1. Nb$_2$GaC(0001) (P6$_3$/mmc)/TiSi$_2$(010) (Fddd), lattice match 2: r2SCAN+rVV10 work of separation 4.21 J/m², shortest distance across 2.52 Å, contact potential 0.390 eV
2. ThSiO$_4$(110) (I4$_1$/amd)/ZnO(10-10) (P6$_3$mc): r2SCAN+rVV10 work of separation 1.07 J/m², shortest distance across 1.95 Å, interface dipole 0.0408 eV
3. BN(110) (F-43m)/CaO(100) (Fm-3m): r2SCAN+rVV10 work of separation 0.820 J/m², shortest distance across 1.39 Å, interface dipole 2.46 eV
4. Pm-3m SrHg(111) on Fm-3m Au(111): r2SCAN+rVV10 work of separation 1.87 J/m², shortest distance across 2.83 Å, contact potential -2.15 eV
5. KCl(100) (Fm-3m)/CuInTe$_2$(001) (I-42d): r2SCAN+rVV10 work of separation 0.163 J/m², shortest distance across 3.35 Å, interface dipole -0.463 eV
6. Pnma BaCu2S2(101) on P-6m2 InSe(0001): r2SCAN+rVV10 work of separation 0.347 J/m², shortest distance across 2.36 Å
7. I4/mmm Ca2ZnN2(001) on P2/c MgWO4(110): r2SCAN+rVV10 work of separation 0.809 J/m², shortest distance across 2.05 Å, interface dipole -2.07 eV
8. ZnS(110) (F-43m)/Sr$_3$BiN(110) (Pm-3m): r2SCAN+rVV10 work of separation 0.745 J/m², shortest distance across 2.59 Å, interface dipole 2.30 eV
9. Bi$_2$O$_2$Se(101) (I4/mmm)/MgGeP$_2$(001) (I-42d): r2SCAN+rVV10 work of separation 0.908 J/m², shortest distance across 1.67 Å, interface dipole -1.17 eV
10. KNO$_3$(11-20) (R3m)/PbI$_2$(0001) (P6$_3$mc): r2SCAN+rVV10 work of separation 0.162 J/m², shortest distance across 3.44 Å, interface dipole 0.0456 eV
11. CdZnTe$_2$(100) (P-4m2) [zincblende (110)]/HfS$_2$(0001) (P-3m1), lattice match 2: r2SCAN+rVV10 work of separation 0.201 J/m², shortest distance across 3.51 Å, interface dipole -0.0367 eV
12. ScAlN$_2$(010) (Pmc2$_1$) [wurtzite (10-10)]/Al$_2$O$_3$(01-12) (R-3c), lattice match 2: r2SCAN+rVV10 work of separation 1.72 J/m², shortest distance across 1.93 Å, interface dipole -1.06 eV
13. I4/mmm WSi2(001) on Pnma LaInO3(100): r2SCAN+rVV10 (remark: this method failed a lab check: work of separation) work of separation 2.46 J/m²
14. InI(001) (Cmcm)/MoTe$_2$(0001) (P6$_3$/mmc): r2SCAN+rVV10 work of separation 0.303 J/m², shortest distance across 3.72 Å, interface dipole 0.105 eV
15. R-3m Pt3Te4(0001) on Fm-3m Pt(111), fit 3: r2SCAN+rVV10 work of separation 2.08 J/m², shortest distance across 2.51 Å, contact potential -1.01 eV
16. Fm-3m TaN(100) on Fm-3m TiC(100): r2SCAN+rVV10 work of separation 4.39 J/m², shortest distance across 2.16 Å, contact potential -1.38 eV
17. BiFeO$_3$(11-20) (R3c)/SrSnO$_3$(001) (Pnma): r2SCAN+rVV10 work of separation 2.88 J/m², shortest distance across 1.90 Å, interface dipole -0.360 eV
18. NbIr$_3$(100) (Pm-3m)/TiN(100) (Fm-3m): r2SCAN+rVV10 work of separation 2.77 J/m², shortest distance across 2.13 Å, contact potential 2.20 eV
19. K$_2$PdCl$_6$(111) (Fm-3m)/MoSe$_2$(0001) (P6$_3$/mmc): r2SCAN+rVV10 work of separation 0.308 J/m², shortest distance across 3.64 Å, interface dipole 0.631 eV
20. MgB$_2$(0001) (P6/mmm)/Bi$_2$In$_4$S$_9$(001) (P2$_1$/m): r2SCAN+rVV10 (remark: this method failed a lab check: work of separation) work of separation 1.97 J/m²
21. LiCl(100) (Fm-3m)/BaSrTi$_2$O$_6$(110) (I4mm) [perovskite (100)]: r2SCAN+rVV10 work of separation 0.578 J/m², shortest distance across 1.93 Å, interface dipole 0.114 eV
22. NiSi$_3$P$_4$(100) (I-42m)/Rb$_2$PtS$_2$(001) (Immm): r2SCAN+rVV10 work of separation 0.402 J/m², shortest distance across 3.23 Å, interface dipole 3.10 eV
23. Au(111) (Fm-3m)/Ag$_2$BaS$_2$(0001) (P-3m1): r2SCAN+rVV10 (remark: this method failed a lab check: work of separation) work of separation 1.17 J/m²
24. Co(0001) on Sr-ended SrHfO3(010) (orthorhombic perovskite structure): r2SCAN+rVV10 (remark: this method failed a lab check: a work of adhesion's change between two substrates) work of separation 1.28 J/m², work of adhesion (at most twice the metal's surface energy) 1.28 J/m², contact angle 120 degrees
25. Y$_2$Si$_2$O$_7$(010) (C2/m)/SnO$_2$(110) (P4$_2$/mnm): r2SCAN+rVV10 work of separation 1.12 J/m², shortest distance across 2.05 Å, interface dipole -2.44 eV
26. Fd-3m MgIn2S4(100) on F-43m ZnS(100): r2SCAN+rVV10 work of separation 1.75 J/m², shortest distance across 2.33 Å, interface dipole -0.667 eV
27. SrTl(111) (Pm-3m)/ScAl$_3$C$_3$(0001) (P6$_3$/mmc): r2SCAN+rVV10 (remark: this method failed a lab check: work of separation) work of separation 1.83 J/m²
28. Fm-3m PtIn2(110) on Pnma PtSi(101): r2SCAN+rVV10 work of separation 2.28 J/m², shortest distance across 2.46 Å, contact potential -0.698 eV
29. Bi$_2$S$_3$(100) (Pnma)/Si(110) (Fd-3m), lattice match 4: r2SCAN+rVV10 work of separation 1.26 J/m², shortest distance across 2.17 Å, interface dipole -0.691 eV
30. F-43m ZnSe(110) on Fm-3m PbSe(100): r2SCAN+rVV10 work of separation 0.303 J/m², shortest distance across 2.50 Å, interface dipole 0.570 eV
31. RuSe$_2$(100) (Pa-3)/Ba$_2$SnO$_4$(001) (I4/mmm): r2SCAN+rVV10 work of separation 0.462 J/m², shortest distance across 3.36 Å, interface dipole 0.972 eV
32. NiTe$_2$(0001) (P-3m1)/Cu(111) (Fm-3m): r2SCAN+rVV10 work of separation 1.63 J/m², shortest distance across 2.49 Å, contact potential -0.245 eV